[rev-vdW-DF2 with HSE06 band edges] β-Si3N4 [P63/m], S on N's site, on the 2c site with 3 Si neighbours at a mean 1.73 Å, with the pure elements as reservoirs (remark: not converged with the cell's size; not checked against measurements): defect formation energy with EF halfway between the VBM and CBM = 4.23 eV, stable charge state q at midgap EF = 1 e
[rev-vdW-DF2 with HSE06 band edges] diamond cubic Si [Fd-3m], Mo on Si's site, with the pure elements as reservoirs (remark: not checked against measurements): defect formation energy with EF halfway between the VBM and CBM = 3.19 eV, stable charge state q at midgap EF = 0.00 e
[HSE06] GaSb-I, La_Ga, chemical potentials referenced to the elemental phases (remark: an unsure finite-size correction; a hybrid suits this metal reservoir poorly; not checked against measurements): defect formation energy with EF halfway between the VBM and CBM = 0.03 eV, stable charge state q at midgap EF = 0.00 e, charge-state 0 formation energy (EF at the VB maximum) = 0.03 eV
[rev-vdW-DF2 with HSE06 band edges] CuAu-ordered GaAlAs2 [P-4m2], Li_i, atomically ordered alloy, each species in equilibrium with its pure elemental phase (remark: a lower state may be missing; not checked against measurements): defect formation energy with EF halfway between the VBM and CBM = -0.34 eV, stable charge state q at midgap EF = 1 e